the reaction AlH3(N(CH3)3)* → AlH3* + N(CH3)3* on Al-terminated Al3Ti(110) precovered with 6.4 I per nm², 1.4 nm² cell
functional: harmonic transition-state theory on rev-vdW-DF2
remark: this method missed its lab check on clean surfaces' barriers; an adsorbed state may be short-lived; the layer has a lower arrangement that the search missed; only an estimate, as no saddle converged; may be too fast, as any rise to the separated fragments isn't counted
log10 of the forward rate constant in s⁻¹ at 200 °C: 5.1
log10 of the forward rate constant in s⁻¹ at 300 °C: 6.8
log10 of the forward rate constant in s⁻¹ at 400 °C: 8.0

fluorinated rutile SnO$_2$(110) (9.3 F/nm²), reaction SnH3* + F* + H2(g) → SnH4* + HF(g) at a top Sn atom (originally bonded to 5 O and 1 F), surface area of 1.29 nm² per cell
functional: ωB97M-V//r²SCAN+rVV10
remark: not checked against measurements; a state may be metastable; sensitive to the slab's thickness; the last uptake includes an O atom's return to its site
reaction energy for uptake of the ligand: 1.12 eV

wurtzite GaN (P63mc), Li on Ga's site next to O on N's site, charge 0, spin 1/2, about Cs symmetry, nucleus: Ga with 4 N at 1.94 to 1.95 Å, 4.38 Å from the atom with the most spin, mean of 2 alike
functional: DD-PBE0 on HSE06 geometries
remark: the isotropic part lacks core polarization
A$_{iso}$(⁶⁹Ga): -7.88 MHz
axial hyperfine coupling constant b of ⁶⁹Ga (with A∥ = a + 2b): 0.89 MHz

3C-SiC (F-43m), Al on Si's site next to Al on Si's site, 3C polytype, charge -1, spin 1/2, about C2v symmetry, nucleus: Si with 4 C at 1.83 to 1.89 Å, 1.83 Å from the atom with the most spin, mean of 2 alike
functional: PBEsol on HSE06 geometries
remark: the isotropic part lacks core polarization
isotropic part of the ²⁹Si hyperfine tensor: 12.3 MHz
²⁹Si anisotropic hyperfine parameter b (with A∥ = a + 2b): 0.04 MHz

an O vacancy with added F near the interface of Al2O3 on In-terminated InAs(001), 0.4 Å into the amorphous Al2O3 from interface 1, the upper cation-terminated (001) face of InAs against Al2O3
functional: HISS
remark: one site in one model; shallow levels aren't counted; includes a wider rearrangement of the stack
stable charge state across the InAs band gap: 1 e

N vacancy plus Cl close to the interface between Si$_3$N$_4$ and a polar face of Al$_{0.25}$Ga$_{0.75}$N, 1.4 Å from interface 1 on the Al$_{0.25}$Ga$_{0.75}$N side, metal-face Al$_{0.25}$Ga$_{0.75}$N(0001) in contact with Si$_3$N$_4$
functional: HISS
remark: one site in one model; not checked against measurements
energy released on binding a free Cl atom, with the defect in charge state +2 both before and after: 3.79 eV
binding energy relative to an isolated Cl atom (positive if bound) with the Fermi level at the valence band maximum of Al$_{0.25}$Ga$_{0.75}$N: 2.61 eV
Cl removal energy referenced to the free atom at E$_F$ = (E$_c$ + E$_v$)/2 of Al$_{0.25}$Ga$_{0.75}$N (positive if bound): 2.48 eV
binding energy with respect to free atomic chlorine for a Fermi level at the Al$_{0.25}$Ga$_{0.75}$N conduction-band edge (positive means favourable): -1.20 eV

cubic gallium arsenide (GaAs) (F$\bar{4}$3m), substitutional C on the Ga site at the As core of the Lomer edge dislocation, Burgers vector 1/2⟨110⟩, line along ⟨110⟩, glide plane (001), core structure: 5/7 ring, one defect per 16.0 Å of line
functional: r²SCAN
remark: this method missed its lab check in Si; the clean dislocation would itself be charged; includes the potential of a charged line, which depends on the cell; the crystal between the cell's cores is strongly sheared
defect–dislocation binding energy for q = +1, positive for attraction: 1.14 eV

CH$_3$F(ads) on Ti$_5$Si$_3$(0001) with Si/Ti termination
functional: detailed balance with unit sticking on optB88-vdW//rev-vdW-DF2
remark: the same calculation in rev-vdW-DF2 missed its lab check on binding energies; the program warned about an electronic state
log10 of the rate constant for desorption in s⁻¹ at 200 °C: 9.2
log10 of the rate constant for desorption in s⁻¹ at 300 °C: 10.1
log10 of the rate constant for desorption in s⁻¹ at 400 °C: 10.8

In-Ga-Zn oxide (amorphous, 1:4:1 metal atomic ratio), O atom (bonded to 2 In and 2 Ga at 1.85 to 2.20 Å), pristine, quenched model 6
functional: r²SCAN
remark: such values missed their lab check; a learned potential made the glass
NQCC C_Q for ¹⁷O: 3.70 MHz
η$_Q$: 0.44

amorphous In$_3$GaZn$_2$O$_8$ capped with amorphous HfO$_2$, Hf atom (bonded to 6 O at 2.05 to 2.14 Å; 2.3 Å from the defect's centre; 1.2 Å into the amorphous HfO2 from the interface) at an O vacancy (charge +2; 0.7 Å into the amorphous In3GaZn2O8 from the interface) in a stack
functional: r²SCAN ΔSCF on HSE06 geometries
remark: atoms' shifts narrowly missed their lab check; one small model of the interface; the frozen core made Hf's shifts 21% too large in test molecules
E$_B$ − ⟨E$_B$⟩ for Hf 4f (average taken inside the amorphous HfO$_2$ without the defect): 0.38 eV

Si2CN4 (Aea2), Ga on C's site, with chemical potentials relative to the elements of -1.3 eV for Ga and 0 eV for C
functional: r²SCAN with HSE06 band edges
remark: the host itself is unstable; the chemical potentials are unsure; not converged with the cell's size; an unsure finite-size correction; not checked against measurements
formation energy (charge -3, Fermi level at VBM): 16.18 eV

HZO (HfZrO$_4$) (Pc), Al–W defect pair (Al$_{Hf}$–W$_{Hf}$), polar orthorhombic phase, Hf and Zr in alternate (001) planes, charge -1, spin 1, about C1 symmetry, nucleus: O with 1 W at 2.09 Å, 2 Zr at 2.14 to 2.29 Å and 1 Hf at 2.25 Å, 2.09 Å from the atom with the most spin
functional: HSE06
¹⁷O A$_{iso}$: 1.36 MHz
¹⁷O dipolar hyperfine coupling T (A∥ = a$_{iso}$ + 2T): 2.01 MHz
spin density integrated over the atom's Voronoi cell: 0.065 electrons
integrated p spin density inside the atomic PAW sphere: 0.014 electrons